Crystal	System	Method	Remark	Ru 3d5/2 core-electron binding energy (CEBE) from EF on a scale anchored to one measured line [eV]	XPS chemical shift of Ru 3d5/2 from the substrate component [eV]	Ru 3d5/2 XPS shift due to initial-state effects, measured from the substrate's own peak [eV]	Final-state term of ΔEB(Ru 3d5/2) relative to the substrate peak [eV]
Ru(0001) with one fcc-bound H atom per top-layer Ru atom	surface Ru atom (bonded to 4 H and 9 Ru; 0.1 Å above the adsorbate-free surface's top heavy atom) beside intact adsorbed NH2, 0.99 nm⁻² coverage	r2SCAN ΔSCF on r2SCAN+rVV10 geometries	at best metastable, as a reacted form is lower; a bond of the surface opens	279.97	-0.03	-0.13	0.10